Simulation summary

α-quartz SiO2 (P3_221), Al-on-Si substitution, charge 0, spin 1/2, about C1 symmetry, nucleus: O with 1 Si at 1.67 Å and 1 Al at 1.83 Å, with the most spin / r²SCAN on HSE06 geometries (remark: HSE06, which gave the structure, may spread the hole too far; in a test radical the isotropic part was over 25% off the all-electron value) / ¹⁷O A_iso: -64.4 MHz / anisotropic part b of the ¹⁷O hyperfine interaction (A∥ = a_iso + 2b): -85.6 MHz
Σ9 (221)[1-10] symmetric tilt grain boundary in rock-salt TiN / r2SCAN meta-GGA (remark: not checked against measurements) / grain boundary energy per unit area: 2.4 J/m^2 / excess volume per area, ΔV/A: 0.60 Å
rhombohedral AlF3, Mg interstitial defect / HSE06 hybrid DFT / nearest-neighbour Mg–F distance, charge state +2: 1.98 Å
amorphous In-Zn oxide (In:Zn = 2:1), O atom (bonded to 2 In and 2 Zn; to 3 In and 2 Zn without the defect; 3.24 Å from the defect) at an O vacancy holding one H (charge -1; as H on metal; the missing O was bonded to 3 In; nearest metals In at 2.0 Å, In at 2.0 Å, In at 2.2 Å, In at 3.3 Å and In at 3.8 Å) / r2SCAN meta-GGA (remark: such values missed their lab check; a learned potential made the glass; the structure isn't a minimum in HSE06; it may ionize in a larger cell; metals trap two of the electrons, and in HSE06 such forms are almost never as stable as charge +1; includes a lasting rearrangement of the glass) / ¹⁷O quadrupolar coupling constant C_Q: -2.75 MHz / EFG tensor asymmetry: 0.89
gas-phase DEA reaction CoCl2(OH) + e⁻ → CoCl(OH) + Cl⁻ / r²SCAN-D4//ωB97X-D3(BJ) (remark: not checked against measurements) / thermochemical threshold E_th(0 K): -0.90 eV
B2 MgAg (Pm-3m) / r2SCAN meta-GGA / lattice parameter a: 3.3033 Å [expt.: a = 3.287 Å (CsCl type (B2))]
AlN(10-10) with full NH2 coverage of the surface Al sites and full H coverage of the surface N sites (one per site), reaction N-AlCl2* + N2H4 → N-AlCl(NHNH2)* + HCl (co-reactant's ligand exchange; following N-H* + AlCl3 → N-AlCl2* + HCl; the grafted Al is bonded to one N and two NH2 of the surface), 0.93 nm² cell / HSE06-D3(BJ)//r²SCAN+rVV10 (remark: r2SCAN+rVV10 missed its lab check on barriers; a higher saddle may lie on the way) / E_a (relative to the adsorbed state): 0.95 eV / relative energy of the transition state (zero = separated reactants): 0.28 eV / reverse barrier relative to an intermediate state: 0.71 eV / overall activation energy, largest rise from any state to a later one, with desorption included: 2.03 eV
gas-phase reaction MoOCl4 + Si(OH)2(OSiH3)2 → MoO(OSi(OH)(OSiH3)2)Cl3 + HCl, second reactant: a molecular model of a geminal silanol; surface modeled: silica / transition-state theory with Eckart tunneling on PW6B95-D3(BJ)//ωB97X-D3(BJ) (remark: not checked against measurements) / common logarithm of the high-pressure limiting rate coefficient in cm³ molecule⁻¹ s⁻¹ at 100 °C: -17.3 / common logarithm of the high-pressure limiting rate coefficient in cm³ molecule⁻¹ s⁻¹ at 200 °C: -17.2 / common logarithm of the high-pressure limiting rate coefficient in cm³ molecule⁻¹ s⁻¹ at 300 °C: -17.1 / common logarithm of the high-pressure limiting rate coefficient in cm³ molecule⁻¹ s⁻¹ at 400 °C: -17.0
low-density amorphous InGaZnO4 (5.53 g/cm³), O atom (bonded to 1 In, 1 Ga and 2 Zn; 3.21 Å from the defect) at an O vacancy holding one H (charge +1; as H on metal; the missing O was bonded to 3 Ga and 1 Zn; nearest metals Ga at 2.1 Å, Zn at 2.2 Å, Ga at 2.4 Å, Ga at 2.5 Å and Ga at 3.1 Å) / HSE06 on r²SCAN geometries (remark: such values missed their lab check; a learned potential made the glass; the structure isn't a minimum in HSE06) / ¹⁷O quadrupolar coupling constant C_Q: 2.10 MHz
wurtzite CdS (P63mc), Ni on Cd's site / r²SCAN+rVV10 with HSE06 band edges (remark: less sure for a partly filled d or f shell; this method missed its lab check) / charge-state transition level (+1/0) referenced to the VBM: 0.46 eV / charge-state transition level (+1/0) under the CBM: 1.77 eV
conversion of adsorbed TiI4 and adsorbed SiH3 into adsorbed TiI3 and adsorbed SiH3I on Si/Ti-terminated Ti5Si3(0001) / RPBE//rev-vdW-DF2 (remark: its magnetic state may differ from rev-vdW-DF2's; the program warned about an electronic state) / E_a relative to separately adsorbed reactants: 0.90 eV
reaction Co(acac)3(g) + 2 SiH3CH3(g) → CoSi2(s) + 2 CH3CCH(g) + 3 CH2CO(g) + C2H4(g) + 3 CO(g) + 15/2 H2(g), acac: acetylacetonate / ωB97M-V with measured sublimation enthalpies and rev-vdW-DF2's formation energy of the solid (remark: this method missed its lab check) / 298 K reaction enthalpy: 10.95 eV